Calculated properties

## Mo3CoSb4O4F36 [P1, #1]
r2SCAN+rVV10 results
remark: the magnetic order is undecided
maximum local moment m_max: 1.18 μ_B
saturation magnetization: 0.05 T
energy of the lowest non-ferromagnetic order relative to the ferromagnetic state: 0.0 meV per magnetic atom

## HgCd2O3 [R-3m]
r2SCANh results
volume per atom: 15.0 Å³ per atom

## Cd4TeSe3 [Pmm2], (010) surface
the study of adsorption in HSE06 (starting from r2SCAN+rVV10's structures) results
HSE06 adsorption energy of CO: -0.21 eV

## BaSc2Te4 (barium scandium telluride) [Pnma, #62]
r2SCAN+rVV10 results
lowest antisite pair formation energy: 2.84 eV

## ordered InSe0.5S0.5 [Pmn21, #31]
r2SCAN+rVV10 results
density: 5.64 g cm⁻³
energy relative to competing phases: 14 meV/atom
cohesive energy of the solid: 3.43 eV per atom

## Sr2O2F2 [C2/m, #12], (11-1) surface
r2SCAN+rVV10 results
surface energy: 0.60 J/m²

## SrCu2O4 (strontium copper oxide) [I41/a, #88]
r²SCAN results
ΔEf: -1.47 eV per atom

## Mg2TeO5 [C2/c, #15]
r2SCAN+rVV10 results
magnetic moment per atom: 0.00 μB per atom

## Ca9Sn3O2 (calcium tin oxide) [P-3m1, #164], neutral calcium-site vacancy (VCa)
r²SCAN results
total magnetic moment change ΔM upon vacancy formation: 0.05 μ_B

## AgHg3Cl8 (silver mercury chloride) [P-1, #2]
r2SCAN+rVV10 results
compression modulus: 19 GPa

## Ho-Fe-Al compound Ho2FeAl8 [P4/mmm, #123], hydrogen interstitial (H_i)
r²SCAN results
remark: in a cell of 22 atoms
E_bind (single H interstitial): -0.10 eV
ΔV on adding one H atom: 0.2 Å3

## ordered KTe0.5S1.5 [Pnma, #62]
r2SCAN+rVV10 results
compression modulus: 20 GPa